Calculated properties

When K2TaNbO6 in P4/mmm (+5.4% shear strain between [001] and [100]) is calculated with r²SCAN+D3(BJ)-ATM (remark: doubtful), the average electron effective mass is 0.43 m_e.
We ran EAM (force field) on CuZr in Cm (-1% isotropic strain within the (010) plane) (remark: doubtful: it relaxed to a cell whose proportions differ from the given one's by over 8%) and found that its strain energy E$_{s}$ is 1.790 meV per atom and its ⟨σ$_{∥}$⟩ (tension positive) is -1.582 GPa.
We ran rev-vdW-DF2 on h-BN (+2% (0001) biaxial strain, out-of-plane dimension fixed) (remark: doubtful) and found that its reciprocal of the direction-averaged inverse hole effective mass is 0.970 m_e.
When CaO$_{2}$RuSe in P4/mmm is calculated with PBE, the a-axis lattice constant is 3.914 Å, the unit-cell edge length c is 5.311 Å, the ρ$_{calc}$ is 5.146 g cm⁻³, the mean nearest-neighbour distance is 2.259 Å, the shortest Se–X distance (X in the first shell) is 2.655 Å and the longest Se bond length in the first coordination shell is 2.767 Å.
We ran r2SCAN on YNbO4 in P-4m2 (remark: doubtful) and found that its average electron effective mass is 0.69 m_e.
We ran PBEsol on Li$_{2}$NbO$_{6}$Ta in R-3 and found that its elastic stiffness coefficient c$_{13}$ is 102.1 GPa, its elastic stiffness coefficient c$_{33}$ is 283.2 GPa, its elastic stiffness coefficient c$_{44}$ is 110.7 GPa, its Hill-averaged Poisson ratio is 0.224, its polycrystalline P-wave velocity is 6.801 km/s and its aggregate shear-wave velocity V$_{S}$ is 4.055 km/s.
When FeNiPt$_{2}$ in P4/mmm is calculated with r2SCAN, the lowest ω$_{opt}$(Γ) (< 0 if imaginary) is 101.9 1/cm.
When AlBSb$_{2}$ in P-3m1 is calculated with PBE+D3(BJ), the formation energy per atom is 0.4 eV atom⁻¹.